DFT results

Within DFT (r2SCAN), the (11-20) surface of Hf2PdAl3 (P63/mmc) is found to have a surface energy σ of 1.9 J/m2.
A (210) slab of Pt2Al intermetallic (Pnma, no. 62) was studied in DFT (r2SCAN), where its surface energy σ equals 1.7 J/m2.
A (112) slab of Pd7Au5 intermetallic (P-4m2, no. 115) was studied in DFT (r2SCAN), where its surface energy σ equals 1.4 J/m2.
The (110) surface of Ta5Sn4 (I4/m) was studied in DFT (r2SCAN), where its surface energy σ equals 0.5 J/m2.
Within DFT (r2SCAN), the (11-24) surface of CaZnSi (P63/mmc) is found to have a surface energy σ of 1.1 J/m2.
Within r2SCAN+rVV10, a (10-1) slab of mercury cadmium technetium telluride Hg3Cd8TcTe12 (P1, no. 1) is found to have a surface energy σ of 0.3 J/m2.
Within r2SCAN+rVV10, a (100) slab of kyawthuite (BiSbO4) is found to have a surface energy σ of 1.0 J/m2.
Within DFT (PBEsol), the perovskite HoGaO3 (100) surface is found to have a surface energy σ of 1.4 J/m2.
the W3Al2GeSi3 (001) surface (C2, no. 5) was studied in DFT (r2SCAN), where its surface energy σ equals 2.2 J/m2.
The (110) surface of Pb8Zr4Ti3GeO24 (I4mm) was studied in DFT (r2SCAN), where its surface energy σ equals 0.9 J/m2.
Within DFT (r2SCAN), the (001) surface of CuGe12Si16P3 (P1) is found to have a surface energy σ of 1.1 J/m2.
the CrB-type NiB (010) surface (spin polarization neglected) was studied in r2SCAN+rVV10, where its surface energy σ equals 2.3 J/m2.
the Sb3Se2 (10-14) surface (R-3m, no. 166) was studied in r2SCAN+rVV10, where its surface energy σ equals 0.3 J/m2.
Within r2SCAN+rVV10, the (301) surface of BiInS2 (Cmcm) is found to have a surface energy σ of 0.3 J/m2.
Within r2SCAN+D4, the o-Zr3N4 (201) surface (remark: may be polar) is found to have a surface energy σ of 2.1 J/m2.
Within DFT (r2SCAN), the Cu2CdSiTeS3 (111) surface (Cm, no. 8) is found to have a surface energy σ of 0.4 J/m2.
Within DFT (r2SCAN), a (110) slab of AcAl12 intermetallic (I4/mmm, no. 139) is found to have a surface energy σ of 1.0 J/m2.
The (170) surface of CeIrZn2 (Cmcm) was studied in DFT (r2SCAN), where its surface energy σ equals 1.4 J/m2.
the Sc4Te2Se3 (31-2) surface (C2/m, no. 12) was studied in DFT (r2SCAN), where its surface energy σ equals 0.4 J/m2.
Within r2SCAN+rVV10, the (331) surface of LuB12 (Fm-3m) is found to have a surface energy σ of 3.1 J/m2.
Within DFT (r2SCAN), the MgIn2GeO6 (01-12) surface (R3, no. 146) (remark: may be polar) is found to have a surface energy σ of 1.4 J/m2.
A (001) slab of BaLaCuO2(BO3) (P4bm, no. 100) was studied in DFT (r2SCAN) (remark: may be polar), where its surface energy σ equals 0.9 J/m2.
The (101) surface of Y2Si2O7 (P21/m) was studied in r2SCAN+rVV10, where its surface energy σ equals 1.2 J/m2.
The (100) surface of Ba2AuScO4 (P4/mmm) was studied in DFT (r2SCAN), where its surface energy σ equals 0.9 J/m2.